amorphous ternary oxide containing gallium and zinc in a mole ratio of 1 to 1, Ga atom (with a share of the trapped electrons; neighbours O at 1.86, 1.97 and 2.11 Å; nearest metal Zn at 2.59 Å; 1.55 Å from the defect) at an O vacancy (charge 0; the missing O was bonded to 2 Ga and 1 Zn; nearest metals Ga at 1.6 Å, Zn at 1.7 Å, Ga at 2.8 Å, Zn at 3.0 Å and Ga at 3.2 Å) | r2SCAN meta-GGA (remark: a learned potential made the glass) | change in atomic-sphere s occupancy Δn$_{s}$ (same atom, with the defect minus without): 0.14
a-InGaZnO (In:Ga:Zn = 2:3:1), Ga atom (with a share of the trapped electrons; neighbours O at 1.87, 1.91 and 1.94 Å; nearest metal Ga at 2.39 Å; 4.64 Å from the defect) at interstitial H (charge -1; as a hydroxyl; nearest metals Ga at 2.3 Å, Zn at 2.5 Å, In at 2.6 Å, Ga at 3.1 Å and In at 3.1 Å) | r2SCAN meta-GGA (remark: a learned potential made the glass; metals trap two of the electrons, and in HSE06 such forms are almost never as stable as charge +1; includes a lasting rearrangement of the glass) | change in atomic-sphere s occupancy Δn$_{s}$ (same atom, with the defect minus without): 0.14
a-InGaZnO (In:Ga:Zn = 1:4:1), In atom (with a share of the trapped electrons; neighbours O at 2.12, 2.14 and 2.15 Å; nearest metal Ga at 2.72 Å; 3.57 Å from the defect) at interstitial H (charge -1; as a hydroxyl; nearest metals Ga at 2.5 Å, Ga at 2.5 Å, Ga at 2.7 Å, Ga at 2.9 Å and Zn at 2.9 Å) | r2SCAN meta-GGA (remark: a learned potential made the glass; metals trap two of the electrons, and in HSE06 such forms are almost never as stable as charge +1; includes a lasting rearrangement of the glass) | change in atomic-sphere s occupancy Δn$_{s}$ (same atom, with the defect minus without): 0.24
amorphous ternary oxide containing gallium and zinc in a mole ratio of 5 to 1, Ga atom (with a share of the trapped electrons; neighbours O at 1.85, 1.87 and 1.96 Å; nearest metal Zn at 2.64 Å; 1.7 Å from the defect) at an O vacancy (charge 0; the missing O was bonded to 2 Ga and 1 Zn; nearest metals Zn at 1.6 Å, Ga at 1.7 Å, Ga at 1.7 Å, Ga at 3.2 Å and Ga at 3.7 Å) | r2SCAN meta-GGA (remark: a learned potential made the glass) | change in atomic-sphere s occupancy Δn$_{s}$ (same atom, with the defect minus without): 0.07
amorphous In-Ga-Zn oxide (In:Ga:Zn = 2:1:2), In atom (with a share of the trapped electrons; neighbours O at 2.19, 2.19, 2.25 and 2.29 Å; nearest metal In at 2.85 Å; 1.97 Å from the defect) at an O vacancy holding one H (charge -1; as H on metal; the missing O was bonded to 2 In and 2 Zn; nearest metals In at 2.0 Å, Zn at 2.0 Å, In at 2.1 Å, Zn at 2.3 Å and Ga at 3.4 Å) | r2SCAN meta-GGA (remark: a learned potential made the glass; it may ionize in a larger cell; metals trap two of the electrons, and in HSE06 such forms are almost never as stable as charge +1) | change in atomic-sphere s occupancy Δn$_{s}$ (same atom, with the defect minus without): 0.16
amorphous ternary oxide containing indium and gallium in a mole ratio of 3 to 1, In atom (with a share of the trapped electrons; neighbours O at 2.08, 2.11, 2.13 and 2.28 Å; nearest metal In at 2.94 Å; 1.83 Å from the defect) at an O vacancy (charge 0; the missing O was bonded to 3 In; nearest metals In at 1.6 Å, In at 1.8 Å, In at 2.3 Å, Ga at 3.6 Å and In at 3.8 Å) | r2SCAN meta-GGA (remark: a learned potential made the glass) | change in atomic-sphere s occupancy Δn$_{s}$ (same atom, with the defect minus without): 0.07
amorphous In-Ga-Zn oxide (In:Ga:Zn = 5:1:6), Zn atom (with a share of the trapped electrons; neighbours O at 2.05, 2.13 and 2.17 Å; nearest metal Zn at 2.60 Å; 1.56 Å from the defect) at an O vacancy (charge 0; the missing O was bonded to 4 Zn; nearest metals Zn at 1.5 Å, Zn at 1.6 Å, Zn at 1.7 Å, Zn at 2.9 Å and Zn at 3.2 Å) | r2SCAN meta-GGA (remark: a learned potential made the glass) | change in atomic-sphere s occupancy Δn$_{s}$ (same atom, with the defect minus without): 0.10
a-InGaZnO (In:Ga:Zn = 1:1:4), In atom (with a share of the trapped electrons; neighbours O at 2.07, 2.11 and 2.19 Å; nearest metal In at 2.75 Å; 4.09 Å from the defect) at interstitial H (charge -1; as a hydroxyl; nearest metals Zn at 2.5 Å, In at 2.6 Å, Zn at 2.9 Å, In at 2.9 Å and Zn at 3.4 Å) | r2SCAN meta-GGA (remark: a learned potential made the glass; metals trap two of the electrons, and in HSE06 such forms are almost never as stable as charge +1; includes a lasting rearrangement of the glass) | change in atomic-sphere s occupancy Δn$_{s}$ (same atom, with the defect minus without): 0.12
a-InGaZnO (In:Ga:Zn = 1:1:2), In atom (with a share of the trapped electrons; neighbours O at 2.11, 2.14, 2.29 and 2.30 Å; nearest metal Ga at 2.67 Å; 1.62 Å from the defect) at an O vacancy (charge 0; the missing O was bonded to 1 In, 1 Ga and 2 Zn; nearest metals Ga at 1.6 Å, In at 1.6 Å, Zn at 2.7 Å, Zn at 2.9 Å and Ga at 3.1 Å) | r2SCAN meta-GGA (remark: a learned potential made the glass) | change in atomic-sphere s occupancy Δn$_{s}$ (same atom, with the defect minus without): 0.10
amorphous ternary oxide containing gallium and zinc in a mole ratio of 1 to 5, Zn atom (with a share of the trapped electrons; neighbours O at 2.03, 2.08 and 2.10 Å; nearest metal Zn at 2.44 Å; 1.54 Å from the defect) at an O vacancy (charge 0; the missing O was bonded to 4 Zn; nearest metals Zn at 1.5 Å, Zn at 1.7 Å, Zn at 2.4 Å, Zn at 2.9 Å and Zn at 3.0 Å) | r2SCAN meta-GGA (remark: a learned potential made the glass; includes a lasting rearrangement of the glass) | change in atomic-sphere s occupancy Δn$_{s}$ (same atom, with the defect minus without): 0.09
amorphous In-Ga oxide (In:Ga = 1:2), In atom (with a share of the trapped electrons; neighbours O at 2.08, 2.23, 2.41 and 2.51 Å; nearest metal Ga at 2.69 Å; 1.58 Å from the defect) at an O vacancy holding one H (charge -1; as H on metal; the missing O was bonded to 1 In and 2 Ga; nearest metals Ga at 1.5 Å, In at 1.6 Å, Ga at 2.3 Å, Ga at 3.3 Å and In at 3.4 Å) | r2SCAN meta-GGA (remark: a learned potential made the glass; metals trap two of the electrons, and in HSE06 such forms are almost never as stable as charge +1) | change in atomic-sphere s occupancy Δn$_{s}$ (same atom, with the defect minus without): 0.12
amorphous Ga-Zn oxide (Ga:Zn = 1:2), Zn atom (with a share of the trapped electrons; neighbours O at 1.98, 2.01 and 2.09 Å; nearest metal Ga at 2.46 Å; 1.54 Å from the defect) at an O vacancy (charge 0; the missing O was bonded to 1 Ga and 2 Zn; nearest metals Ga at 1.5 Å, Zn at 1.5 Å, Zn at 1.9 Å, Ga at 3.0 Å and Zn at 3.3 Å) | r2SCAN meta-GGA (remark: a learned potential made the glass) | change in atomic-sphere s occupancy Δn$_{s}$ (same atom, with the defect minus without): 0.05
amorphous In-Zn oxide (In:Zn = 1:5), Zn atom (with a share of the trapped electrons; neighbours O at 1.98, 2.08 and 2.16 Å; nearest metal Zn at 2.58 Å; 1.58 Å from the defect) at an O vacancy with one H 2.2 Å away (charge -1; as H on metal; the missing O was bonded to 4 Zn; the metals nearest to the vacant site are Zn at 1.6 Å, Zn at 1.6 Å, Zn at 1.9 Å, Zn at 2.3 Å and Zn at 3.4 Å) | r2SCAN meta-GGA (remark: a learned potential made the glass; it may ionize in a larger cell; metals trap two of the electrons, and in HSE06 such forms are almost never as stable as charge +1) | change in atomic-sphere s occupancy Δn$_{s}$ (same atom, with the defect minus without): 0.06
amorphous ternary oxide containing indium and gallium in a mole ratio of 1 to 1, In atom (with a share of the trapped electrons; neighbours O at 2.09, 2.11, 2.16 and 2.56 Å; nearest metal In at 2.79 Å; 4.7 Å from the defect) at interstitial H (charge -1; as a hydroxyl; nearest metals Ga at 2.6 Å, In at 2.7 Å, In at 2.9 Å, In at 2.9 Å and Ga at 2.9 Å) | r2SCAN meta-GGA (remark: a learned potential made the glass; metals trap two of the electrons, and in HSE06 such forms are almost never as stable as charge +1) | change in atomic-sphere s occupancy Δn$_{s}$ (same atom, with the defect minus without): 0.10
amorphous In-Ga-Zn oxide (In:Ga:Zn = 3:1:1), Zn atom (with a share of the trapped electrons; neighbours O at 1.94, 2.10 and 2.41 Å; nearest metal Ga at 2.43 Å; 2.78 Å from the defect) at interstitial H (charge -1; as a hydroxyl; nearest metals In at 2.6 Å, Zn at 2.8 Å, In at 2.8 Å, In at 2.9 Å and In at 3.0 Å) | r2SCAN meta-GGA (remark: a learned potential made the glass; it may ionize in a larger cell; metals trap two of the electrons, and in HSE06 such forms are almost never as stable as charge +1; includes a lasting rearrangement of the glass) | change in atomic-sphere s occupancy Δn$_{s}$ (same atom, with the defect minus without): 0.11